HSE06 hybrid DFT gives vacant O site near the boundary between SiO2 and GaN(1-100) (site in the amorphous SiO2 film, 1.4 Å off interface 2, CN = 2 (Si)) (remark: one site in one model; this method missed its lab check) an A_iso(29Si) of the atom with the highest spin population, q = +1 of -1178.5 MHz.
HSE06 hybrid DFT gives an N vacancy near the interface of Si4O5N2 on Si(001) (3.0 Å into the amorphous Si4O5N2 from interface 2, at a site bonded to 3 Si) (remark: one site in one model; this method missed its lab check) an A_iso(29Si) of the atom with the highest spin population, q = 0 of -1168.0 MHz.
HSE06 hybrid DFT predicts that a Si vacancy near the interface of SiO2 on Si(001) (model 3) (4.8 Å into the Si from interface 2, at a site bonded to 4 Si) (remark: one site in one model; this method missed its lab check) has an A_iso(29Si) of the atom with the highest spin population, q = +1 of -248.1 MHz.
HSE06 hybrid DFT gives a Si dangling bond (backed by three Si, a centre of the Pb family) near the interface of HfO2 on SiO2 on Si(110) (0.9 Å below the upper SiO2/Si(110) interface (interface 1), in the Si) (remark: one site in one model; this method missed its lab check) an A_iso(29Si) of the atom with the highest spin population, q = 0 of -245.7 MHz.
HSE06 hybrid DFT gives a C₃≡Si• centre near the nitrided SiO2/4H-SiC interfaces on the polar faces (0.7 Å into the 4H-SiC from interface 1, the Si face, (0001), of 4H-SiC against nitrided SiO2) (remark: one site in one model; this method missed its lab check) an A_iso(29Si) of the atom with the highest spin population, q = 0 of -592.8 MHz.
HSE06 hybrid DFT predicts that C_O+H near the a-SiO2/a-InGaZnO4 interface (model 2) (1.7 angstroms inside the SiO2 (amorphous) from interface 1) (remark: one site in one model; the passivant doesn't stay bonded at the defect; this method missed its lab check) has an A_iso(29Si) of the atom with the highest spin population, q = +4 of -662.7 MHz.
HSE06 hybrid DFT gives a Si dangling bond (backed by three N) with B in place of the Si near the interface of SiO2 on Si3N4 (6.8 Å into the amorphous Si3N4 from interface 1) (remark: one site in one model; this method missed its lab check) an A_iso(29Si) of the atom with the highest spin population, q = -1 of -202.1 MHz.
HSE06 hybrid DFT predicts that interstitial hydrogen near the interfaces of a Hf0.5Zr0.5O2/SiO2 bilayer dielectric on Si(001) (upper (001) Si/SiO2 face, interface 1, 1.0 Å into Si, bonded to 2 Si (charge +1) or 1 Si (charge -1)) (remark: one site in one model; this method missed its lab check) has an A_iso(29Si) of the atom with the highest spin population, q = 0 of -101.5 MHz.